Calculated properties

ScAu₁₅ in Im-3m, #229; r2SCAN meta-GGA; density ρ 17.63 g/cm3; atomization energy per atom 3.62 eV per atom; density of states at the Fermi energy 0.36 per eV per atom
Li₄Ge₃ in Immm, #71; r2SCAN meta-GGA; density ρ 3.79 g/cm3; energy above the convex hull of competing phases 51 meV per atom; density of states at the Fermi energy 0.25 per eV per atom
FeCo3 in P-6m2; revTPSS; density ρ 9.11 g/cm3; density of states at the Fermi energy 1.06 per eV per atom
Li₂AgP in P6₃/mmc, #194; r2SCAN meta-GGA; density ρ 4.07 g/cm3; energy above the convex hull of competing phases 5 meV per atom; atomization energy per atom 2.90 eV per atom; density of states at the Fermi energy 0.06 per eV per atom
MnOs in Pm-3m, #221; r2SCAN meta-GGA; density ρ 15.13 g/cm3; energy above the convex hull of competing phases 55 meV per atom; atomization energy per atom 5.73 eV per atom; density of states at the Fermi energy 0.44 per eV per atom
TiFeSi in P-62m, #189; r2SCAN meta-GGA; density ρ 5.53 g/cm3; energy above the convex hull of competing phases -33 meV per atom; atomization energy per atom 5.32 eV per atom; density of states at the Fermi energy 0.45 per eV per atom [lab value: TiFeSi (ordered Fe2P-type superstructure, orthorhombic, Ima2): density = 5.51 g/cm³ (X-ray density)]
RhHg₄ in Im-3m, #229; r2SCAN meta-GGA; density ρ 12.26 g/cm3; energy above the convex hull of competing phases -43 meV per atom; atomization energy per atom 1.53 eV per atom; density of states at the Fermi energy 0.44 per eV per atom
La₂ZnPdO₆ in P2₁/c, #14; r2SCAN meta-GGA; density ρ 7.27 g/cm3; energy above the convex hull of competing phases -58 meV per atom; atomization energy per atom 5.47 eV per atom